Computed values

compound & symmetry & method & result \\
\hline
monoclinic W3SiGe5 & C2, No. 5 & GGA-PBEsol & polycrystalline shear modulus in the Voigt-Reuss-Hill approximation 112.9 GPa; Young's modulus (Voigt–Reuss–Hill average) 284.0 GPa; maximum zone-centre vibrational frequency of the computational cell 352.1 1/cm; mixing energy relative to WSi2 and WGe2 in the P6222 structure 14.67 meV atom⁻¹; Poisson's ratio νH in the Hill approximation 0.258; polycrystalline longitudinal elastic wave velocity vl 5.398 km s⁻¹ \\
orthorhombic HgZn2Te3 & C2221, No. 20 & Stillinger-Weber (force field) & bulk elastic modulus 50 GPa \\
trigonal Cd3Hg3S2Se4 & P3m1, No. 156 & r²SCAN & heat of formation -0.51 eV per atom \\
Ti5In3 & Cmmm & HSE & heat of formation -0.14 eV per atom \\